Computed values

## ScInS3 (space group I41/amd, #141), temperature: 300, grain: 50
Boltzmann equation in r2SCAN results
κ_l,avg (300 K, phonon BTE, r2SCAN): 3.70 W/(m K)
lattice thermal conductivity along the least conductive direction at 300 K (BTE, r2SCAN): 3.25 W/(m K)
ratio of maximum to minimum directional lattice thermal conductivity at 300 K from the Boltzmann transport equation with the r2SCAN functional: 1.21
mean relative phonon linewidth at 300 K (BTE, r2SCAN): 1.92 %
coherence fraction κ_C/(κ_P + κ_C) at 300 K from r2SCAN BTE calculations: 7.88 %
r2SCAN orientationally averaged lattice thermal conductivity κ_lat for 50 nm grains at 300 K: 1.5 W/(m K)

## AgGaTe2 (space group I-42d, #122), temperature: 300
HSE results
BTE-calculated κ_latt in the direction of easiest heat flow at 300 K (DFT-HSE06): 2.08 W/(m K)
orientation-averaged phonon thermal conductivity at 300 K excluding phonon-isotope scattering (BTE with the HSE06 hybrid functional): 2.09 W/(m K)
τ_4ph⁻¹/τ_tot⁻¹ for heat-carrying phonons at T = 300 K (HSE06, Boltzmann equation): 21.7 %
Λ_50 at 300 K (phonon BTE, HSE06): 100.6 nm
κ_L along a at 300 K (HSE06, BTE): 2.08 W/(m K)
BTE-calculated LTC along the b axis at 300 K using HSE06: 2.08 W/(m K)
measured: thermal conductivity 1 W/(m K) (chalcopyrite, 300 K)

## Cu2ZnSiTe3S (space group P1, #1)
r2SCAN+rVV10 results
formation enthalpy: -0.29 eV atom⁻¹

## SrTeO4 (space group Pbcn)
r2SCAN+rVV10 results
ρ: 5.08 g/cm^3
decomposition energy (negative if stable): -91 meV/atom
cohesive energy of the solid: 4.65 eV atom⁻¹

## RbAg3Al2(110) (space group Cmcm, #63), alternative termination
r²SCAN results
E_surf: 0.68 J/m²

## columbite-type CdV2O6
strained cells' stresses (r2SCAN) results
longitudinal elastic stiffness given to AMSET: 197 GPa

## La3YO (space group Pm-3m, #221)
phonons alone in r2SCAN, at 300 K results
conduction-electron mean free path at 300 K calculated with r2SCAN plus any correction for spin-orbit interaction: 4.3 nm
ρ_ph(300 K): 37.61 μΩ·cm

## CuVO3 (space group P-1, #2), temperature: 600, bands: hse06, carriers: electrons, doping: 19
strained cells' stresses (r2SCAN+U) results
longitudinal elastic stiffness given to AMSET: 63 GPa

## Mo2SiO8(010) (space group P2/c, #13)
r²SCAN results
E_surf: 0.22 J/m²

## In6Se7 (space group P21/m, #11)
r²SCAN results
modulus of rigidity: 19 GPa
elastic modulus: 50 GPa

## Ag2AsSe3 (space group Imm2, #44)
r2SCAN+rVV10, with independent particles results
optical constant k of the film at 193 nm: 1.61
optical constant n of the film at a wavelength of 193 nm: 2.13
thickness needed to block 193 nm light to OD 3: 65 nm

## Ra3GaSbO7 (space group I4mm, #107)
r²SCAN results
ρ: 8.50 g/cm^3
decomposition energy (negative if stable): 56 meV/atom
cohesive energy of the solid: 4.84 eV atom⁻¹

## Sc4GaTe3 (space group P2/c, #13)
r2SCAN+rVV10 results
modulus of rigidity: 41 GPa
elastic modulus: 101 GPa

## InS (space group Pnnm), temperature: 300
Boltzmann equation in PBEsol results
remark: relaxed again to an a axis 7% shorter than its try's
directionally averaged lattice thermal conductivity κ_l at 300 K from the phonon BTE with PBEsol force constants: 4.13 W/(m K)
PBEsol Boltzmann-transport lattice thermal conductivity κ_l along the lowest-κ direction at 300 K: 2.37 W/(m K)
ratio of highest to lowest directional lattice thermal conductivity at 300 K from the Boltzmann transport equation with PBEsol: 2.48
phonon ⟨Γ/ω⟩ at 300 K (PBEsol, BTE): 2.27 %
coherence fraction κ_C/κ_L at 300 K (PBEsol, BTE): 2.52 %

## Mo6Co7 (space group R-3m)
r²SCAN results
remark: the magnetic order is undecided
highest magnetic moment on any atom: 1.91 μB
magnetization: 0.81 T
absolute DOS spin polarization at E_F: 13 %
energy of the lowest non-ferromagnetic order relative to the ferromagnetic state: 3 meV per magnetic atom

## HfCuSi2 (space group P4/nmm, #129)
the Boltzmann equation for a metal (on r2SCAN's electron-phonon coupling, with PBEsol's spin-orbit correction) results
conduction-electron mean free path at 300 K calculated with r2SCAN plus any correction for spin-orbit interaction: 8.1 nm
phonon-limited electrical resistivity at 300 K (r2SCAN, including any spin-orbit correction): 20.76 μΩ·cm
line resistivity at 8 nm linewidth and 300 K (square cross-section, r2SCAN with any spin-orbit coupling correction): 35.0 μΩ·cm
τ_Drude (300 K, r2SCAN, SOC-corrected where applicable): 11.7 fs
ρ_max/ρ_min over crystal directions: 1.79
electron-phonon resistivity at 300 K along the direction of highest conductivity: 17.70 μΩ·cm

## monoclinic ScOF
HSE results
BTE-calculated κ_latt in the direction of easiest heat flow at 300 K (DFT-HSE06): 8.80 W/(m K)

## Hf3SnO8 (space group P2, #3)
HSE results
computed E_g^dir: 5.70 eV
computed band gap including spin-orbit coupling: 5.58 eV

## MgBe2Te3 (space group Cc, #9)
r²SCAN results
formation enthalpy: -0.62 eV atom⁻¹

## BiPd2Te2 (space group P63/mmc, #194)
rev-vdW-DF2 results
ρ: 9.32 g/cm^3
decomposition energy (negative if stable): 17 meV/atom
total DOS at the Fermi energy: 0.55 per eV per atom

## CsK(ClO4)2 (space group R-3m)
r2SCANh results
remark: without LO-TO splitting
highest optical phonon frequency at Γ: 1170 cm^-1

## pyrochlore Sm2Ti2O7
GGA-PBEsol results
atomic volume: 12.0 Å3/atom

## Ta2Pd3Se8 (space group Pbam, #55), temperature: 600, carriers: electrons, doping: 19
r²SCAN results
AMSET-calculated n-type mobility at 600 K along the axis with the second-highest mobility: 74 cm²/(V s)
ratio of POP to total scattering rate for electrons in the pristine crystal at T = 600 K: 95 %
intrinsic electron–polar-phonon scattering rate at 600 K: 38.0 per ps
μ_e (n = 10¹⁹ cm⁻³, 600 K, AMSET): 52 cm²/(V s)
electrical conductivity σ calculated with AMSET for 10¹⁹ cm⁻³ electron doping at 600 K: 83 S/cm
AMSET-calculated best-axis power factor (PF) at 600 K, maximized over electron concentration: 57.8 μW/(cm K²)

## Zr3TiO8 (space group Fmm2, #42)
HSE results
net spin moment: 0.00 Bohr magnetons per atom